We ran PBEsol on Y4LuSb5 [I4/m, tetragonal] and found that its formation energy per atom is -1.16 eV atom⁻¹.
We ran PBEsol on WAlO4 [Immm, orthorhombic] and found that its formation energy per atom is -2.41 eV atom⁻¹.
When Sc5In3 [I4/mmm, tetragonal] is calculated with r2SCAN (remark: doubtful: it includes the strain energy of another functional's geometry), the formation energy per atom is -0.43 eV atom⁻¹.
We ran vdW-DF-cx on Cs2AsGeH [P2_1/m, monoclinic] (remark: doubtful: it includes the strain energy of another functional's geometry) and found that its formation energy per atom is -0.47 eV atom⁻¹.
When Sb2AgTe4 [P3m1, trigonal] is calculated with OFR2 (remark: doubtful: it includes the strain energy of another functional's geometry), the formation energy per atom is 0.06 eV atom⁻¹.
We ran HSE06 on Mn2CrSiS6 [R3] (remark: doubtful: it includes the strain energy of another functional's geometry) and found that its formation energy per atom is -0.74 eV atom⁻¹.
We ran SOGGA on Sr3Cd2P4 [C2/m] and found that its formation energy per atom is -0.78 eV atom⁻¹.
When CaAgSn2 [P4/nmm, tetragonal] is calculated with HSE06, the formation energy per atom is -0.29 eV atom⁻¹.
We ran SevenNet-l3i5 (machine-learned potential) on Pb3SiC [Cm, monoclinic] (remark: doubtful: it relaxed to a cell whose proportions differ from the given one's by over 8%) and found that its formation energy per atom is 0.78 eV atom⁻¹.
We ran PBEsol on MgCu2O3 [Pmmn] and found that its formation energy per atom is -1.32 eV atom⁻¹.
We ran r2SCAN on W4NiGaS8 [F-43m] and found that its formation energy per atom is -0.73 eV atom⁻¹.
We ran PBEsol on V9S8 [P1, triclinic] and found that its formation energy per atom is -1.05 eV atom⁻¹.
When ordered MnIn0.2Al0.8 [P4/mmm, tetragonal] is calculated with MACE-MPA-0 (machine-learned potential), the formation energy per atom is -0.19 eV atom⁻¹.
When Pt4CuAl3 [P2/m, monoclinic] is calculated with r2SCAN, the formation energy per atom is -0.87 eV atom⁻¹.
When BeAg2PbS4 [I-42m, tetragonal] is calculated with PBEsol, the formation energy per atom is -0.31 eV atom⁻¹.
When NbPt5Pd2 [I4/mmm, tetragonal] is calculated with RPA@r2SCAN, the formation energy per atom is -0.41 eV atom⁻¹.
We ran LDA on PbGe2Se3 [P2_1/m, monoclinic] (remark: doubtful: it includes the strain energy of another functional's geometry) and found that its formation energy per atom is -0.29 eV atom⁻¹.
We ran PBEsol on Mg4Pd6SnPb [C2/m, monoclinic] and found that its formation energy per atom is -0.63 eV atom⁻¹.
When Ti6NO [R-3, rhombohedral] is calculated with RPA@r2SCAN, the formation energy per atom is -1.22 eV atom⁻¹.
When WGaCl6 [F-43m, cubic] is calculated with WC, the formation energy per atom is -0.95 eV atom⁻¹.
We ran r2SCAN+rVV10 on cubic CaRuO3 [Pm-3m, cubic] and found that its formation energy per atom is -1.98 eV atom⁻¹.
As measured, Ti2O3 (R-3c) has a formation enthalpy of -1520 kJ/mol, or -3.151 eV/atom (298 K). When Ti2O3 [Ia-3] is calculated with PBEsol, the formation energy per atom is -2.92 eV atom⁻¹.
We ran vdW-DF-cx on ScInC3N6 [Cm] (remark: doubtful: it includes the strain energy of another functional's geometry) and found that its formation energy per atom is -0.36 eV atom⁻¹.
We ran r2SCAN on KNa2Bi [Pmmn] and found that its formation energy per atom is -0.50 eV atom⁻¹.